## monoclinic ZrO2(-111), hydroxylated (4.5 bridging OH per nm²), reaction HfCp2Cl2 → Hf(C5H5)2Cl* + Cl* (HfCp2Cl2 = dichlorobis(cyclopentadienyl)hafnium), in-plane cell area 1.33 nm²
ωB97M-V//r²SCAN+rVV10 results
remark: r2SCAN+rVV10 missed its lab check on barriers
transition-state level, with the zero of energy at the separated reactants: -1.71 eV

## reaction CHFBr2(g) + e⁻ → CHBr2⁻(g) + F(g)
PBE0-D3(BJ)//ωB97X-D3(BJ) results
remark: not checked against measurements
reaction threshold energy from thermochemistry at 0 K: 2.94 eV

## a-HfO2 with a surface OH coverage of 6.7 per nm², reaction [C6H5N]H* + Hf(NMe2)4 → [C6H5N]Hf(NMe2)3* + HNMe2 (Hf(NMe2)4 = tetrakis(dimethylamido)hafnium) at a full inhibitor layer of aniline (bound by aniline + OH* → C6H6N* + H2O; 4.2 per nm²), less one molecule per cell,, 10 Pa gas pressure, 1.19 nm² cell
transition-state theory on r²SCAN+rVV10 results
remark: not checked against measurements; one patch of a glass that a learned potential made; with estimated vibrations
common logarithm of the net per-site reaction rate in s⁻¹ at 150 °C, competition from other reactions ignored: -11.2
common logarithm of the net per-site reaction rate in s⁻¹ at 250 °C, competition from other reactions ignored: -10.2
common logarithm of the net per-site reaction rate in s⁻¹ at 350 °C, competition from other reactions ignored: -9.5

## InGaZnO4 (amorphous, low density, 4.75 g/cm³), O atom (bonded to 4 Zn at 1.88 to 2.06 Å), quenched sample no. 1, free of defects
r²SCAN with semicore states results
remark: such values missed their lab check; a learned potential made the glass
¹⁷O QCC (C_Q): -2.22 MHz

## dissociation of gas-phase C2HCl3 on electron capture into neutral Cl and a loose fragment complex of overall formula CHClCCl⁻, parent molecule: trichloroethylene
B2GP-PLYP-D3(BJ)//ωB97X-D3(BJ) results
remark: not checked against measurements
reaction threshold energy from thermochemistry at 0 K: 0.76 eV

## Y-doped polar orthorhombic Hf0.5Zr0.5O2 (Pca2₁) with Y on 6.25% of cation sites and charge-compensating vacancies on 1.56% of O sites, (111) thin film under 0% biaxial strain, one quasirandom Hf15Zr15Y2O63 supercell
r²SCAN+rVV10 results
remark: not checked against measurements
a-axis length: 5.256 Å
cell length b: 5.057 Å
c-axis lattice constant: 5.097 Å

## gas-phase dissociation ZnEt(OiPr)⁺ → ZnEt + OiPr⁺ (rearranged)
ωB97M-V//ωB97X-D3(BJ) results
remark: not checked against measurements
fragmentation energy at 0 K: 0.58 eV

## gaseous WO(NMe2)4
PBE0-D3(BJ) results
μ: 3.13 D
orbital energy of the HOMO: -5.70 eV
calculated HOMO/LUMO gap, ΔEH-L: 4.48 eV
vibrational zero-point energy: 871.3 kJ mol⁻¹
standard entropy S° at 298 K: 620 J/(mol K)
harmonic vibrational frequency of the most intense IR band: 995 cm⁻¹

## Au3Hf in Pmmn, after r2SCAN structural relaxation, unit cell with a < c < b
PBEsol + Boltzmann transport with a constant relaxation time results
remark: the same calculation in r2SCAN missed its lab check on Hall coefficients for a constant mean free path; a component's sign depends on the scattering that is assumed; so anisotropic that a polycrystal's value can lie far from the mean
ordinary RH at 295 K (H ∥ a, low-field limit, negative if electron-like): -3.93 ×10⁻¹⁰ m³/C
295 K ordinary Hall coeff. (low field, B along b, − for electrons, + for holes): -1.19 ×10⁻¹⁰ m³/C
295 K low-field ordinary Hall coefficient (B along c, electrons negative, holes positive): -1.12 ×10⁻¹⁰ m³/C
direction-averaged ordinary low-field Hall coefficient RH at 295 K (negative for electrons): -2.08 ×10⁻¹⁰ m³/C

## diamond cubic Si, pair made of hydrogen in an interstitial position and a substitutional silver atom (H_i–Ag_Si), spin-polarized, total moment 1 μB at charge state -1 and 0 μB at charge state -2
r2SCAN results
remark: one charge would lose its carrier to a band; other motions may carry the capture; this level is far from its measurements; such barriers missed their lab check, and real ones can be far lower
Marcus barrier for hole capture in charge state -2: 2.07 eV

## FSG (SiOF) with 7 at.% F (modeled as Si36F8O68), one He atom, lowest-energy interstitial site of one cell, centre 2.91 Å from the nearest pristine host atom, shortest contact with the host He···O 2.92 Å, static configuration
r²SCAN+rVV10 results
remark: the glass is a bond-switching model
QTAIM charge of He: -0.01 e
maximum displacement magnitude among the glass matrix atoms: 0.01 Å
energy cost of deforming the glass: 0.00 eV

## the gas-phase reaction MoEt5 → MoHEt4 + C2H4
ωB97M(2)//PBE0-D3(BJ) results
remark: not checked against measurements
enthalpy of activation, ΔH‡, at T = 298 K for one step: 94.9 kJ mol⁻¹

## GaF3 (bulk) in R-3c, etch reaction GaF3(s) + 2 CH3OH(g) → GaF(OCH3)2(g) + 2 HF(g)
rev-vdW-DF2//r²SCAN+rVV10 results
remark: only r2SCAN+rVV10 has a lab check's verdict
overall energy of reaction per atom etched: 2.63 eV

## O at the coincidence interface of Ru(0001) with N-terminated WC-type TaN(0001), one solute atom per 1.01 nm², matched at 16:13 surface cells, rotated by 13.9°, TaN strained by 2.2% and 2.2%
RPBE results
remark: not checked against measurements; an idealized interface, with no sites tried inside the TaN
energy change on moving the solute from an interstitial site in bulk Ru to the most stable segregation site: -2.14 eV

## Cu substituting for Al at the Σ5 (310)[001] symmetric tilt grain boundary in NiAl with the CsCl structure, one solute per 0.78 nm² of GB, occupying the most loosely packed Al site
r2SCAN results
remark: not checked against measurements
segregation energy from substitutional solution in the NiAl bulk (negative when the solute is bound): 0.04 eV

## pair of neutral Ti and Xe atoms in vacuum, lowest-energy state found, with respect to the isolated atoms
scalar-relativistic ωB97M-V results
remark: not checked against measurements
two-body interaction energy at 0.25 Å separation: 11879.4 eV
two-body interaction energy at 0.3 Å separation: 7645.0 eV
two-body interaction energy at 0.35 Å separation: 5169.1 eV
two-body interaction energy at 0.4 Å separation: 3643.0 eV
two-body interaction energy at 0.45 Å separation: 2656.5 eV
two-body interaction energy at 0.5 Å separation: 1963.4 eV

## PtSn4 in Ccce, r2SCAN-relaxed structure, c < a < b
r²SCAN + SOC + Boltzmann transport with a constant mean free path results
remark: not checked against measurements
transverse ordinary magnetoresistance Δρ/ρ0 (three-axis mean, B × mean free path = 100 T·nm): 4.8 %
transverse ordinary magnetoresistance Δρ/ρ0 (three-axis mean, B × mean free path = 1000 T·nm): 140 %
longitudinal orbital MR (three-axis average, field × mean free path = 100 T nm): 1.3 %
longitudinal orbital MR (three-axis average, field × mean free path = 1000 T nm): 19 %

## bulk ZrF4 in C2/c, etch reaction ZrF4(s) + 2 H2(g) → ZrH2F2(g) + 2 HF(g)
ωB97M-V//r²SCAN+rVV10 results
remark: only r2SCAN+rVV10 has a lab check's verdict
overall energy of reaction per atom etched: 6.98 eV

## surface reaction Al(CH3)3F_ads → Al(CH3)3_ads + F_ads on single-crystal W(110)
harmonic transition-state theory on rev-vdW-DF2 results
remark: this method missed its lab check on barriers; a pose with a barely broken bond is lower; only an estimate, as no saddle converged
log10(k1/s⁻¹), forward step, T = 200 °C: 13.0
log10(k1/s⁻¹), forward step, T = 300 °C: 13.0
log10(k1/s⁻¹), forward step, T = 400 °C: 13.0

## pair of neutral C and P atoms in vacuum, lowest-energy state found, with respect to the isolated atoms
scalar-relativistic PBE0 results
remark: not checked against measurements
two-body interaction energy at 0.07 Å separation: 11623.3 eV
two-body interaction energy at 0.1 Å separation: 6894.0 eV
two-body interaction energy at 0.125 Å separation: 4846.7 eV
two-body interaction energy at 0.15 Å separation: 3587.7 eV
two-body interaction energy at 0.2 Å separation: 2182.0 eV
two-body interaction energy at 0.25 Å separation: 1431.1 eV

## a-Al2O3 with F coverage of 7.2 nm⁻², surface Al atom (bonded to F and 4 O, and to F of the adsorbate; 1.6 Å below the adsorbate-free surface's top heavy atom) beside intact adsorbed ClF3, areal coverage of 0.90 per square nanometer
PBEsol ΔSCF on r²SCAN+rVV10 geometries results
remark: its lab check passed, but had no case like this; one small patch, and a learned potential made the glass; the surface is metastable, as it has a lower form; partly dissociated, with a bond stretched by over 18%; a bond of the surface opens
EB(Al 2p3/2) − EB(substrate Al 2p3/2): 0.57 eV

## CH3CH(C)NC(CH3)NCH(CH)CH3* → CH3CH(C)NC(CH3)N* + CH3CHCH* on Co(0001)
RPBE//rev-vdW-DF2 results
remark: not checked against measurements
reaction energy with each species adsorbed separately: -0.67 eV

## amorphous In-Zn oxide (In:Zn = 5:1), In atom (neighbours O at 2.10, 2.15, 2.18 and 2.19 Å; nearest metal In at 3.15 Å; 2.02 Å from the defect) with the most spin in its sphere at an O vacancy (charge +1; the missing O was bonded to 3 In; nearest metals In at 2.0 Å, In at 2.0 Å, In at 2.3 Å, Zn at 3.4 Å and Zn at 3.5 Å)
HSE06 on r²SCAN geometries results
remark: not checked against measurements; a learned potential made the glass; it may ionize in a larger cell; this method's Ga and In couplings were 30 to 70% too small in two measured radicals; the isotropic part lacks core polarization; this form is never the stable one in HSE06
¹¹⁵In isotropic hyperfine coupling constant: 3065 MHz
smallest-magnitude principal value of the ¹¹⁵In hyperfine tensor: 3000 MHz
second-strongest principal hyperfine coupling to the indium-115 nucleus: 3004 MHz
largest-magnitude principal value of the ¹¹⁵In hyperfine tensor: 3193 MHz

## Si2Ti in Cmcm, vacant silicon site (Va_Si)
RPBE + transition-state theory with r²SCAN vibrations results
remark: the same calculation in r2SCAN missed its lab check on diffusion in compounds
lg D of the migrating defect in the [001] direction (c axis), D in cm² s⁻¹, 300 °C: -5.2

## Si0.5Ge0.5(100)-(2×1), with one H on each dimer atom, after adsorbing 13.1 O per nm², removal of one surface atom as GeH(g), 1.23 nm² cell
RPBE//r²SCAN+rVV10 results
remark: not checked against measurements; a rebuilt layer, which a real surface needn't reach; an upper bound; one random arrangement of the alloy
E_removal (easiest site found, any ligands from the surface): 2.76 eV

## gas-phase reaction Hf(CH3O)3Cp + Si(OH)(NH2)3 → Hf(OSi(NH2)3)(CH3O)2Cp + CH3OH, second reactant: a molecular model of a silanol on nitride; surface modeled: silicon nitride
PBE0-D3(BJ)//ωB97X-D3(BJ) results
remark: not checked against measurements; the saddle lies below the separated products
ΔH‡ (298 K, singlet path, vs. separated reactants): -34.7 kJ mol⁻¹

## reaction H2* → 2 H* on N-terminated ε-TaN(10-11)
harmonic transition-state theory on optB88-vdW//rev-vdW-DF2 results
remark: the same calculation in rev-vdW-DF2 missed its lab check on barriers; it probably has a faster way to split; no saddle, as the path falls straight to the products; a reactant or product has no intact minimum
log10 kb (s⁻¹ per site, unit coverages) at 300 °C: 2.2

## gas-phase reaction Ti(CF3)(NMe2)3 → Ti(CF3)(NMe2)2 + NMe2
a collision-limit estimate on ωB97M(2)//PBE0-D3(BJ) results
remark: not checked against measurements; a species has a lower, rearranged form
upper bound on log10(k∞/s⁻¹) at 200 °C: -19.6
upper bound on log10(k∞/s⁻¹) at 300 °C: -12.5
upper bound on log10(k∞/s⁻¹) at 400 °C: -7.6

## gas-phase reaction ZrCp(NMe2)3 + H2O → Zr(NMe2)3(OH) + CpH
transition-state theory on PBE0-D3(BJ) results
remark: not checked against measurements; the barrier from the reactants' complex may be much higher
log10 of the effective first-order rate constant in s⁻¹ for 100 Pa of coreactant at 200 °C: -5.7
log10 of the effective first-order rate constant in s⁻¹ for 100 Pa of coreactant at 300 °C: -4.2
log10 of the effective first-order rate constant in s⁻¹ for 100 Pa of coreactant at 400 °C: -3.2

## gas-phase dissociation InBr3(py)⁻ → InBr2(py)⁻ (as loosely held pieces) + Br, py: pyridine
ωB97M-V//ωB97X-D3(BJ) results
remark: not checked against measurements
fragmentation energy at 0 K: 2.06 eV

## amorphous In-Ga mixed oxide with a molar In-to-Ga ratio of 2:1, O atom (bonded to 2 In and 1 Ga; 3.33 Å from the defect) at interstitial H (charge -1; as a hydroxyl; nearest metals Ga at 2.4 Å, In at 2.7 Å, In at 2.8 Å, In at 2.8 Å and In at 3.2 Å)
HSE06 on r²SCAN geometries results
remark: such values missed their lab check; a learned potential made the glass; it may ionize in a larger cell; metals trap two of the electrons, and in HSE06 such forms are almost never as stable as charge +1
¹⁷O QCC (C_Q): 5.89 MHz

## gaseous chloromethane (CH3Cl), C atom (bonded to 3 H and Cl), in the isolated-molecule limit
RPBE ΔSCF on r²SCAN+rVV10 geometries results
C 1s CEBE (vs. vacuum, calibrated to one measured line): 292.45 eV
C 1s BE shift from C with 4 bonded H neighbors in CH4 vapor: 1.61 eV